Within r²SCAN with spin–orbit coupling, AgHg2AlTe4 (I-42m, No. 121) (remark: The undoped crystal's own electrons and holes change the coefficient by 10 μV/K or more up to 10¹⁸ per cm³ at 600 K and up to 10¹⁹ at 900 K, and the second set's often at heavier doping and lower temperature too. Those values, of which some even have their sign reversed, hang on the gap, and on giving electrons and holes the same relaxation time. r2SCAN usually makes a gap too narrow. HSE06 gives these bands a gap of 0.74 eV) is found to have a undoped Seebeck coefficient (a, 300 K) of -484 μV/K, a undoped Seebeck coefficient (a, 600 K) of -235 μV/K, a undoped Seebeck coefficient (a, 900 K) of -168 μV/K, a undoped Seebeck coefficient (c, 300 K) of -453 μV/K, a undoped Seebeck coefficient (c, 600 K) of -212 μV/K and a undoped Seebeck coefficient (c, 900 K) of -145 μV/K.
YAg3Se3 (R-3, No. 148) was studied in r²SCAN with spin–orbit coupling (remark: The undoped crystal's own electrons and holes change the coefficient by 10 μV/K or more up to 10¹⁸ per cm³ at 900 K, and the second set's often at heavier doping and lower temperature too. Those values hang on the gap, and on giving electrons and holes the same relaxation time. r2SCAN usually makes a gap too narrow. HSE06 gives these bands a gap of 1.49 eV), where its undoped Seebeck coefficient (600 K) equals -587 μV/K and its undoped Seebeck coefficient (900 K) equals -402 μV/K.
chalcopyrite GaAlAs2 (I-42d, No. 122) was studied in HSE06 with spin–orbit coupling, where its undoped Seebeck coefficient (a, 900 K) equals -263 μV/K and its undoped Seebeck coefficient (c, 900 K) equals -245 μV/K.
La2SnS5 (Pbam, No. 55) was studied in HSE06 with spin–orbit coupling, where its undoped Seebeck coefficient (300 K) equals -461 μV/K, its undoped Seebeck coefficient (600 K) equals -232 μV/K and its undoped Seebeck coefficient (900 K) equals -174 μV/K.
Within HSE06 with spin–orbit coupling, MgSiAsP (I212121, No. 24) is found to have a undoped Seebeck coefficient (900 K) of -437 μV/K.
Zn2SnGeP4 (I-4) was studied in r²SCAN with spin–orbit coupling, where its undoped Seebeck coefficient (900 K) equals -65 μV/K.
Cu2SiS3 (Imm2, No. 44) was studied in HSE06 with spin–orbit coupling, where its undoped Seebeck coefficient (600 K) equals -344 μV/K and its undoped Seebeck coefficient (900 K) equals -269 μV/K.
Sb2AsS2 (C2/m) was studied in r²SCAN with spin–orbit coupling (remark: The undoped crystal's own electrons and holes change the coefficient by 10 μV/K or more up to 10¹⁸ per cm³ at 600 K and up to 10¹⁹ at 900 K, and the second set's often at heavier doping and lower temperature too. Those values, of which some even have their sign reversed, hang on the gap, and on giving electrons and holes the same relaxation time. r2SCAN usually makes a gap too narrow. HSE06 gives these bands a gap of 0.59 eV), where its undoped Seebeck coefficient (third, 300 K) equals 70 μV/K, its undoped Seebeck coefficient (third, 600 K) equals 78 μV/K and its undoped Seebeck coefficient (third, 900 K) equals 86 μV/K.